[DFT-r2SCAN] manganese aluminum telluride (Mn2AlTe4) (#62): mass density = 5.37 g/cc, ΔE vs. competing phases = 38 meV per atom, E_coh = 3.25 eV atom⁻¹, density of states at the Fermi level = 0.35 per eV per atom